Formula & Space group & Theory & Result \\
\hline
Mn3Fe(PO4)4 & Cm & r²SCAN+U & mean Bader charge (Mn) 1.94 e; mean Bader charge (Fe) 2.03 e; mean Bader charge (P) 3.88 e; mean Bader charge (O) -1.46 e \\
NiP2F12 & P-1, no. 2 & r²SCAN+U+rVV10 shifted to the HSE06 gap & refractive index at long wavelengths 1.44; electronic permittivity 2.08; refractive index at 589 nm 1.45; birefringence at long wavelengths 0.002; birefringence at 589 nm 0.002; Abbe number 110 \\